WC run on Cs3NaMo2O8 [P-3m1, No. 164] finished: computed band gap Eg = 4.66 eV
HSE run on SrCaBr4 [Cmmm, No. 65] finished: computed band gap Eg = 5.48 eV
HSEsol run on Ga5N2PAs2 [R3m, No. 160], in the Al5N2PAs2 lattice finished: computed band gap Eg = 0.00 eV
HSE run on Sr3ZnAl3Si2 [P-62m, No. 189] finished: computed band gap Eg = 0.00 eV
r2SCAN-L run on TaNi2 [Immm, No. 71] finished: computed band gap Eg = 0.00 eV
GGA-PBEsol run on SrNiTeO6 [P312], +3.6% biaxial strain in the (0001) plane, other dimensions held finished: computed band gap Eg = 0.98 eV
HISS run on Sc4TiO4 [I4/m, No. 87], in the Sc4TiN4 lattice finished: computed band gap Eg = 0.00 eV
HSE03 run on VFeO3 [R3c, No. 161] (remark: doubtful) finished: computed band gap Eg = 1.24 eV